r2SCAN+D4 run on Li2(NO2)(NO3) (C2) finished: net magnetic moment μ = 0.0 μ_B/atom
r2SCAN+rVV10 run on zinc silicon arsenide (P-42c) finished: net magnetic moment μ = 0.0 μ_B/atom